r2SCAN meta-GGA gives ScAlN2 (R-3m, no. 166) (-2.4% [11-20] uniaxial strain) (remark: without LO-TO splitting) a highest phonon wavenumber at q = 0 (without LO–TO splitting) of 715 1/cm.
GGA-PBEsol gives Cu4ZnAl (C2/m) (+1.5% biaxial strain in the (100) plane) (remark: without LO-TO splitting) a highest phonon wavenumber at q = 0 (without LO–TO splitting) of 299 1/cm.
MACE-MPA-0 (machine-learned potential) predicts that Au2SnGeAs2 (P1, no. 1) (remark: without LO-TO splitting) has a highest phonon wavenumber at q = 0 (without LO–TO splitting) of 202 1/cm.
HSE06 hybrid DFT predicts that NbMoSi4 (P4/mmm, no. 123) (remark: without LO-TO splitting) has a highest phonon wavenumber at q = 0 (without LO–TO splitting) of 424 1/cm.
GGA-PBEsol predicts that CsKH2S2 (Pm, no. 6) (ε_biax = +2% in the (100) plane) (remark: without LO-TO splitting) has a highest phonon wavenumber at q = 0 (without LO–TO splitting) of 2556 1/cm.
rVV10 predicts that InGa3Te3S (P3m1, no. 156) (+2% biaxial strain in (0001), no Poisson relaxation) (remark: without LO-TO splitting) has a highest phonon wavenumber at q = 0 (without LO–TO splitting) of 260 1/cm.
GGA-PBEsol predicts that GaAl2NP2 (P3m1, no. 156) (ε_biax = -1% in the (0001) plane) (remark: without LO-TO splitting) has a highest phonon wavenumber at q = 0 (without LO–TO splitting) of 577 1/cm.
r2SCAN meta-GGA gives CoMn3B2 (Fmm2, no. 42) (remark: without LO-TO splitting) a highest phonon wavenumber at q = 0 (without LO–TO splitting) of 586 1/cm.
PET-OMat-S (machine-learned potential) predicts that Ba2VO4 (I4/mmm) (remark: without LO-TO splitting) has a highest phonon wavenumber at q = 0 (without LO–TO splitting) of 549 1/cm.
PET-MAD-S 1.6 (machine-learned potential) gives Pd7In (I4/mmm, no. 139) (+2% [100] uniaxial strain) (remark: without LO-TO splitting) a highest phonon wavenumber at q = 0 (without LO–TO splitting) of 211 1/cm.
r2SCAN meta-GGA gives AlB2P3 (P3m1, no. 156) (under 4 GPa) (remark: without LO-TO splitting) a highest phonon wavenumber at q = 0 (without LO–TO splitting) of 779 1/cm.
DFT-LDA predicts that Zr2CN4 (P-3m1, no. 164) (remark: without LO-TO splitting) has a highest phonon wavenumber at q = 0 (without LO–TO splitting) of 2122 1/cm.